Calculated properties

B20 RuGe, uniaxial [110] strain of +1%
functional: SevenNet-0 (machine-learned potential)
remark: without LO-TO splitting
ω_max(Γ): 224 cm-1

Ta3W2Ti in P3m1
functional: EAM (force field)
remark: without LO-TO splitting
ω_max(Γ): 255 cm-1